Simulation summary

formula & symmetry & case & theory & remark & calculated band gap [eV] \\
\hline
Ba$_{3}$Ti$_{2}$S$_{7}$ & I4/mmm & P = 2 GPa & HISS & doubtful & 0.91 \\
Ba2MgCdZn2Se6 & C2/m & +1.6% biaxial strain in the (010) plane & r2SCAN meta-GGA & - & 2.43 \\
Y$_{5}$InN$_{6}$ & P2/m & ε$_{biax}$ = +0.8% in the (010) plane & evGW0@r2SCAN & - & 1.26 \\
CaInAlTe$_{4}$ & P4/nbm & - & HSE06 hybrid DFT & - & 1.21 \\
CsTlSiCl5Br & Imm2 & on the lattice of CsTlGeCl5Br & r2SCAN meta-GGA & - & 3.25 \\
Mg5TiSn2 & C222 & - & PBEsol+SOC & - & 0.00 \\
K2ScSbTe2S2 & P2/m & - & r2SCAN meta-GGA & - & 1.14 \\
LaRh$_{2}$B$_{2}$O & I4/mmm & - & HSE06 hybrid DFT & - & 0.00 \\
Na$_{2}$S$_{2}$O$_{5}$ & P2$_{1}$/m & - & HISS & - & 5.28 \\
Li$_{7}$O$_{2}$I$_{3}$ & I4/mmm & - & DD-RSH-CAM & - & 6.56 \\
PbPdPt$_{2}$O$_{6}$ & Cmmm & - & optB88-vdW & - & 0.00 \\
YGe$_{3}$ & Cmcm & ε$_{biax}$ = +0.8% in the (010) plane & r2SCAN meta-GGA & - & 0.00 \\
TiF & R$\bar{3}$m & (0001) biaxial strain, ε$_{∥}$ = +2%, ε$_{⊥}$ = 0 & vdW-DF2 & - & 0.00 \\
NaTl3Br4 & Cmmm & - & DSH & - & 3.48 \\
AgCuZnTiSe$_{4}$ & I$\bar{4}$ & - & DFT (PBEsol) & - & 0.61 \\
Co$_{3}$Al & I4/mmm & - & PBEsol+DMFT & - & 0.00 \\